First-principles data

Formula; Symmetry; experiment; Method; Result
ZnSi2PN5; Cm, #8; -; r2SCAN; "ρ 3.83 g/cc; E_hull (compound itself excluded from the hull) 137 meV atom⁻¹; cohesive energy 5.04 eV/atom"
CsSr10SnSb9; Iba2, #45; -; r²SCAN+rVV10; "ρ 5.05 g/cc; E_hull (compound itself excluded from the hull) 19 meV atom⁻¹; cohesive energy 3.45 eV/atom"
Ca(OH)Br; P63mc; -; r²SCAN+rVV10; "ρ 3.33 g/cc; E_hull (compound itself excluded from the hull) 23 meV atom⁻¹; cohesive energy 4.40 eV/atom"
In2WN4; Fd-3m; -; r²SCAN+rVV10; "ρ 8.74 g/cc; E_hull (compound itself excluded from the hull) 86 meV atom⁻¹; cohesive energy 4.92 eV/atom"
LiBe2NbO4; P63/mmc, #194; -; r2SCAN; "ρ 4.52 g/cc; E_hull (compound itself excluded from the hull) 100 meV atom⁻¹; cohesive energy 6.06 eV/atom"
NaCuAl2Te4; C2/m, #12; -; r2SCAN; "ρ 4.38 g/cc; E_hull (compound itself excluded from the hull) 60 meV atom⁻¹; cohesive energy 3.23 eV/atom"
SiSeS; I-42d, #122; SiSeS (phase not stated): density 2.63 g/cm³ (orthorhombic, shock-synthesised); r2SCAN; "ρ 1.58 g/cc; E_hull (compound itself excluded from the hull) 21 meV atom⁻¹; cohesive energy 4.00 eV/atom"
GaSiO3; P-31m, #162; -; r2SCAN; "ρ 4.24 g/cc; E_hull (compound itself excluded from the hull) 59 meV atom⁻¹; cohesive energy 5.67 eV/atom"
NiSc4N3; P4/mmm; -; r2SCAN; "ρ 4.60 g/cc; E_hull (compound itself excluded from the hull) 97 meV atom⁻¹; cohesive energy 6.04 eV/atom; DOS(E_F) 0.23 per eV per atom"
HfPd4Al; I4/mmm, #139; -; r2SCAN; "ρ 11.49 g/cc; E_hull (compound itself excluded from the hull) 11 meV atom⁻¹; cohesive energy 5.29 eV/atom; DOS(E_F) 0.17 per eV per atom"
K3VO4; Pnma; -; r²SCAN+rVV10; "ρ 2.72 g/cc; E_hull (compound itself excluded from the hull) -147 meV atom⁻¹; cohesive energy 4.79 eV/atom"
KRaHgAs; F-43m, #216; -; r²SCAN+rVV10; "ρ 6.80 g/cc; cohesive energy 2.32 eV/atom"
Cs2Cl; R-3m; -; vdW-DF3-opt2; "ρ 2.75 g/cc; E_hull (compound itself excluded from the hull) 68 meV atom⁻¹; DOS(E_F) 0.43 per eV per atom"
AgNbS2; R3m; -; r²SCAN+rVV10; "ρ 5.95 g/cc; E_hull (compound itself excluded from the hull) 12 meV atom⁻¹; cohesive energy 4.94 eV/atom; DOS(E_F) 0.07 per eV per atom"
LaIr3SiB; P-6m2, #187; -; r2SCAN; "ρ 13.48 g/cc; E_hull (compound itself excluded from the hull) 98 meV atom⁻¹; cohesive energy 6.82 eV/atom; DOS(E_F) 0.27 per eV per atom"
gadolinium orthoferrite; R3c, #161; GdFeO3 (perovskite, Pnma): density 7.531 g/cm³ (from unit-cell volume); r²SCAN+U; "ρ 7.40 g/cc; E_hull (compound itself excluded from the hull) 44 meV atom⁻¹"
calcium iron hydride; Fm-3m, #225; -; r2SCAN; "ρ 2.77 g/cc; cohesive energy 3.15 eV/atom"
Na3GaV2O4; R-3m, #166; -; r2SCAN; "ρ 4.08 g/cc; E_hull (compound itself excluded from the hull) 64 meV atom⁻¹; cohesive energy 4.57 eV/atom; DOS(E_F) 0.23 per eV per atom"
HgBe4TeSe3; R3m; -; r2SCAN; "ρ 5.61 g/cc; E_hull (compound itself excluded from the hull) 58 meV atom⁻¹; cohesive energy 3.51 eV/atom; DOS(E_F) 0.06 per eV per atom"
perovskite rubidium copper trifluoride; I4/mcm, #140; -; r2SCAN; "ρ 4.81 g/cc; E_hull (compound itself excluded from the hull) -47 meV atom⁻¹; cohesive energy 3.84 eV/atom"
CsCuAuVTe4; Pna21; -; r²SCAN+rVV10; "ρ 6.29 g/cc; E_hull (compound itself excluded from the hull) 30 meV atom⁻¹; cohesive energy 3.46 eV/atom"
HfZr2C2; P-3m1, #164; -; r2SCAN; "ρ 8.27 g/cc; E_hull (compound itself excluded from the hull) 35 meV atom⁻¹; cohesive energy 7.47 eV/atom; DOS(E_F) 0.42 per eV per atom"
niobium monosulfide; P-6m2, #187; -; r2SCAN; "ρ 6.64 g/cc; cohesive energy 5.76 eV/atom; DOS(E_F) 0.631 per eV per atom"
Ti2B3O8; C2, #5; -; r²SCAN+U; "ρ 3.96 g/cc; E_hull (compound itself excluded from the hull) 57 meV atom⁻¹"